We ran r²SCAN on antisite Si on the C sublattice paired with vanadium incorporated on the Si sublattice in 4H-SiC (ground-state configuration in each charge state) (remark: not checked against measurements) and found that its relaxation volume in charge state 0 is 16.8 Å^3, its slope of the defect formation energy versus biaxial strain in the (001) plane (tensile positive) for charge state 0 is -554 meV/%, its dE_f/dε for uniaxial stress ∥ [100] (ε > 0 in tension, q = 0, min. over orientations) is -222 meV/% and its strain sensitivity of the defect formation energy under [100] uniaxial tensile stress, signed maximum over orientations (q = 0) is -220 meV/%.
We ran DD-r2SCAN on O on As's site next to Sn on Ga's site in zinc-blende GaAs in F-43m (in its lowest form at each charge) and found that its relaxation volume in charge state 0 is -10.6 Å^3, its slope of the defect formation energy versus biaxial strain in the (001) plane (tensile positive) for charge state 0 is 57 meV/%, its dE_f/dε for uniaxial stress ∥ [110] (ε > 0 in tension, q = 0, min. over orientations) is -25 meV/% and its strain sensitivity of the defect formation energy under [110] uniaxial tensile stress, signed maximum over orientations (q = 0) is 81 meV/%.
We ran RPBE on Rh on Ti's site in alpha-Ti in P63/mmc (remark: the same calculation in PBEsol missed its lab check) and found that its relaxation volume ΔV_rel is -5.6 Å^3, its slope of the defect formation energy versus biaxial strain in the (001) plane (tensile positive) is 35 meV/% and its strain derivative of the defect formation energy under uniaxial tension along [100] is 11 meV/%.
When the Zn(Al)–V(Al) center in theta-Al2O3 (at the lowest point of the migration energy curve) is calculated with GGA-PBEsol (remark: the pair may not be bound; a rival form or path lies close; not checked against measurements), the relaxation volume ΔV_rel of the -4 charge state, Fermi energy at the valence band edge is 5.8 Å^3 and the relaxation volume ΔV_rel of the -4 charge state, Fermi energy at the conduction band edge is -22.9 Å^3.
When the Mg(In)–V(In) center in bixbyite In2O3 in #206 (ground-state configuration in each charge state) is calculated with r²SCAN (remark: the pair may not be bound; not checked against measurements), the relaxation volume ΔV_rel of the -3 charge state, Fermi energy at the valence band edge is 3.6 Å^3 and the relaxation volume ΔV_rel of the -3 charge state, Fermi energy at the conduction band edge is -12.6 Å^3.
We ran HSE on As on Ge's site next to Sb on Ge's site in diamond-cubic Ge in Fd-3m (in its lowest form at each charge) and found that its relaxation volume in charge state 0 is 13.2 Å^3, its slope of the defect formation energy versus biaxial strain in the (001) plane (tensile positive) for charge state 0 is -78 meV/%, its dE_f/dε for uniaxial stress ∥ [110] (ε > 0 in tension, q = 0, min. over orientations) is -59 meV/% and its strain sensitivity of the defect formation energy under [110] uniaxial tensile stress, signed maximum over orientations (q = 0) is -17 meV/%.
We ran HSE on Ga on Zr's site next to Nb on Zr's site in monoclinic ZrO2 in P21/c (in its lowest form at each charge) (remark: the pair may not be bound; not checked against measurements) and found that its relaxation volume ΔV_rel of the -2 charge state, Fermi energy at the valence band edge is -1.5 Å^3 and its relaxation volume ΔV_rel of the -2 charge state, Fermi energy at the conduction band edge is -0.4 Å^3.
When the S(Si)–S(Si) center in diamond cubic Si in #227 (ground-state configuration in each charge state) is calculated with DD-r2SCAN, the relaxation volume in charge state 0 is -1.9 Å^3, the slope of the defect formation energy versus biaxial strain in the (001) plane (tensile positive) for charge state 0 is 15 meV/%, the dE_f/dε for uniaxial stress ∥ [110] (ε > 0 in tension, q = 0, min. over orientations) is -19 meV/% and the strain sensitivity of the defect formation energy under [110] uniaxial tensile stress, signed maximum over orientations (q = 0) is 33 meV/%.
When a Hf(i) center in cubic BAs (at the lowest point of the migration energy curve) is calculated with HSE (remark: not checked against measurements), the relaxation volume ΔV_rel of the +2 charge state, Fermi energy at the valence band edge is 27.5 Å^3 and the relaxation volume ΔV_rel of the +2 charge state, Fermi energy at the conduction band edge is 25.4 Å^3.
When the Al(Si)–V(O) center in zircon-type HfSiO4 (ground-state configuration in each charge state) is calculated with HSE (remark: the pair may not be bound; not checked against measurements), the relaxation volume ΔV_rel of the -1 charge state, Fermi energy at the valence band edge is 0.9 Å^3, the relaxation volume ΔV_rel of the -1 charge state, Fermi energy at the conduction band edge is -3.1 Å^3, the biaxial strain coefficient of the formation energy ((001) plane, tensile strain positive) in charge state -1, Fermi energy at the valence-band maximum is 23 meV/%, the lowest slope of formation energy vs. tensile strain among defect orientations, uniaxial stress along [100], charge -1, Fermi level at the valence band maximum is -2 meV/% and the max ∂E_form/∂ε for [100] uniaxial stress, tension positive, maximum taken over orientations, charge state q = -1, εF = VBM is 24 meV/%.
When H trapped at a vacancy of B in NbB2 in P6/mmm (H next to 1 B) is calculated with r²SCAN (remark: the real crystal is probably full of vacancies, unlike this ideal one; rough, from a coarse k-mesh), the relaxation volume ΔV_rel is -0.6 Å^3.
We ran DD-r2SCAN on the N(P)–V(P) center in ZB InP (at the lowest point of the migration energy curve) (remark: a rival form or path lies close; the same calculation in r2SCAN missed its lab check) and found that its relaxation volume ΔV_rel of the -1 charge state, Fermi energy at the valence band edge is -48.0 Å^3 and its relaxation volume ΔV_rel of the -1 charge state, Fermi energy at the conduction band edge is -62.0 Å^3.
We ran DD-r2SCAN on C on N's site next to Sc on Al's site in wurtzite AlN in P63mc (in its lowest form at each charge) (remark: the pair may not be bound; not checked against measurements) and found that its relaxation volume ΔV_rel of the -1 charge state, Fermi energy at the valence band edge is 11.0 Å^3, its relaxation volume ΔV_rel of the -1 charge state, Fermi energy at the conduction band edge is 4.0 Å^3, its biaxial strain coefficient of the formation energy ((001) plane, tensile strain positive) in charge state -1, Fermi energy at the valence-band maximum is -432 meV/% and its strain derivative of the defect formation energy under uniaxial tension along [100], charge state -1, Fermi level at the VBM is -154 meV/%.
When the O(As)–Si(Al) center in cubic AlAs (ground-state configuration in each charge state) is calculated with HSE (remark: not checked against measurements), the relaxation volume in charge state 0 is -27.2 Å^3, the slope of the defect formation energy versus biaxial strain in the (001) plane (tensile positive) for charge state 0 is 135 meV/%, the dE_f/dε for uniaxial stress ∥ [110] (ε > 0 in tension, q = 0, min. over orientations) is 2 meV/% and the strain sensitivity of the defect formation energy under [110] uniaxial tensile stress, signed maximum over orientations (q = 0) is 130 meV/%.
We ran DD-r2SCAN on Be on C's site next to Ge on C's site in C in Fd-3m (in its lowest form at each charge) and found that its relaxation volume in charge state 0 is 11.0 Å^3, its slope of the defect formation energy versus biaxial strain in the (001) plane (tensile positive) for charge state 0 is -574 meV/%, its dE_f/dε for uniaxial stress ∥ [110] (ε > 0 in tension, q = 0, min. over orientations) is -409 meV/% and its strain sensitivity of the defect formation energy under [110] uniaxial tensile stress, signed maximum over orientations (q = 0) is -159 meV/%.
We ran GGA-PBEsol on the Zn(Ag)–V(Ag) center in fcc Ag (at the lowest point of the migration energy curve) (remark: a rival form or path lies close; this method missed its lab check) and found that its relaxation volume ΔV_rel is -8.1 Å^3.
When a Re dopant on a Sn site in rutile SnO₂ (lowest-energy structure taken separately for each charge) is calculated with r²SCAN (remark: not checked against measurements), the relaxation volume ΔV_rel of the +1 charge state, Fermi energy at the valence band edge is -4.1 Å^3 and the relaxation volume ΔV_rel of the +1 charge state, Fermi energy at the conduction band edge is 4.5 Å^3.
We ran r²SCAN on an I(i) center in cubic AlOs in #221 (most stable configuration, I on the site of a displaced Al atom, 8 Os and 7 Al neighboring I, host Al left off lattice positions) (remark: rough, from a coarse k-mesh) and found that its relaxation volume ΔV_rel is 29.6 Å^3.
We ran r²SCAN on the N(i)–V(Al) center in cubic LaAl2 in #227 and found that its relaxation volume V_rel calculated with a supercell of 192 lattice sites is 7.3 Å^3, its nearest defect atom–Al distance is 1.85 angstrom, its separation between the N defect and the vacancy center is 2.68 angstrom and its Q_Bader(N), defect atom is -2.19 e.
We ran HSE on S on O's site next to Sc on Hf's site in monoclinic HfO2 in P21/c (in its lowest form at each charge) (remark: not checked against measurements) and found that its relaxation volume ΔV_rel of the +1 charge state, Fermi energy at the valence band edge is 5.6 Å^3, its relaxation volume ΔV_rel of the +1 charge state, Fermi energy at the conduction band edge is 5.7 Å^3, its biaxial strain coefficient of the formation energy ((001) plane, tensile strain positive) in charge state +1, Fermi energy at the valence-band maximum is -195 meV/% and its strain derivative of the defect formation energy under uniaxial tension along [100], charge state +1, Fermi level at the VBM is -36 meV/%.
When a W(Cd) center in cubic CdTe (ground-state configuration in each charge state) is calculated with HSE (remark: not checked against measurements), the relaxation volume ΔV_rel of the +2 charge state, Fermi energy at the valence band edge is 7.5 Å^3, the relaxation volume ΔV_rel of the +2 charge state, Fermi energy at the conduction band edge is 35.0 Å^3, the biaxial strain coefficient of the formation energy ((001) plane, tensile strain positive) in charge state +2, Fermi energy at the valence-band maximum is -13 meV/% and the strain derivative of the defect formation energy under uniaxial tension along [110], charge state +2, Fermi level at the VBM is -6 meV/%.
We ran HSE on a Hf(i) center in alpha-CaF2 (at the lowest point of the migration energy curve) (remark: a rival form or path lies close; not checked against measurements) and found that its relaxation volume ΔV_rel of the +2 charge state, Fermi energy at the valence band edge is 23.5 Å^3 and its relaxation volume ΔV_rel of the +2 charge state, Fermi energy at the conduction band edge is 47.9 Å^3.
When the Ca(Ga)–Cl(O) center in monoclinic Ga2O3 (ground-state configuration in each charge state) is calculated with HSE (remark: not checked against measurements), the relaxation volume ΔV_rel of the +1 charge state, Fermi energy at the valence band edge is 23.3 Å^3 and the relaxation volume ΔV_rel of the +1 charge state, Fermi energy at the conduction band edge is 30.7 Å^3.
When the N(O)–Ti(Mg) center in cubic MgO in #225 (ground-state configuration in each charge state) is calculated with r²SCAN (remark: not checked against measurements), the relaxation volume in charge state 0 is 4.1 Å^3.
We ran r²SCAN on a V(Mo) center in tetragonal MoSi2 in #139 and found that its relaxation volume V_rel calculated with a supercell of 300 lattice sites is -3.2 Å^3.
When the O(i)–V(Al) center in orthorhombic ReAl6 in #63 (Al vacancy at Wyckoff 8e) is calculated with r²SCAN (remark: probably only metastable against splitting into two defects), the relaxation volume V_rel calculated with a supercell of 224 lattice sites is 3.2 Å^3, the nearest defect atom–Al distance is 1.77 angstrom and the separation between the O defect and the vacancy center is 1.54 angstrom.
We ran HSE on the Al(Zr)–F(O) center in ordered Hf0.5Zr0.5O2 in #7 (alloy with ordered site occupancies, energetically preferred defect structure taken separately for each charge) (remark: not checked against measurements) and found that its relaxation volume in charge state 0 is -1.7 Å^3, its slope of the defect formation energy versus biaxial strain in the (001) plane (tensile positive) for charge state 0 is 31 meV/% and its strain coefficient of the formation energy for uniaxial stress along [100], tension positive, charge state q = 0 is -32 meV/%.
We ran HSE on the N(O)–S(O) center in wurtzite ZnO (ground-state configuration in each charge state) (remark: not checked against measurements) and found that its relaxation volume ΔV_rel of the -1 charge state, Fermi energy at the valence band edge is 13.1 Å^3, its relaxation volume ΔV_rel of the -1 charge state, Fermi energy at the conduction band edge is 10.5 Å^3, its biaxial strain coefficient of the formation energy ((001) plane, tensile strain positive) in charge state -1, Fermi energy at the valence-band maximum is -114 meV/%, its lowest slope of formation energy vs. tensile strain among defect orientations, uniaxial stress along [100], charge -1, Fermi level at the valence band maximum is -39 meV/% and its max ∂E_form/∂ε for [100] uniaxial stress, tension positive, maximum taken over orientations, charge state q = -1, εF = VBM is -28 meV/%.
We ran HSE on N on O's site next to Si on Y's site in cubic Y2O3 in Ia-3 (in its lowest form at each charge) (remark: not checked against measurements) and found that its relaxation volume in charge state 0 is -12.4 Å^3, its (dE_f/dε_∥)_min over orientations, (001) biaxial strain, tension positive, q = 0 is 79 meV/%, its largest (most positive or least negative) strain derivative of the formation energy among defect orientations, (001) biaxial tension, q = 0 is 140 meV/%, its dE_f/dε for uniaxial stress ∥ [110] (ε > 0 in tension, q = 0, min. over orientations) is 11 meV/% and its strain sensitivity of the defect formation energy under [110] uniaxial tensile stress, signed maximum over orientations (q = 0) is 63 meV/%.
When vanadium incorporated on the Ge sublattice in rutile GeO2 in #136 (ground-state configuration in each charge state) is calculated with DD-r2SCAN (remark: not checked against measurements), the relaxation volume ΔV_rel of the +1 charge state, Fermi energy at the valence band edge is 1.2 Å^3, the relaxation volume ΔV_rel of the +1 charge state, Fermi energy at the conduction band edge is 9.5 Å^3, the biaxial strain coefficient of the formation energy ((001) plane, tensile strain positive) in charge state +1, Fermi energy at the valence-band maximum is -44 meV/% and the strain derivative of the defect formation energy under uniaxial tension along [100], charge state +1, Fermi level at the VBM is -11 meV/%.
When the bound He–vacancy pair, with the vacancy on the Al site, in cubic AlNi3 in #221 (He coordinated by 12 Ni) is calculated with r²SCAN (remark: run without spin, though r2SCAN would give the crystal moments; rough, from a coarse k-mesh), the relaxation volume ΔV_rel is -0.7 Å^3.
When a vacancy of O next to a vacancy of Si in Si2N2O in Cmc21 (in its lowest form at each charge) is calculated with r²SCAN (remark: the spin is unsure; not checked against measurements), the relaxation volume in charge state 0 is 2.6 Å^3.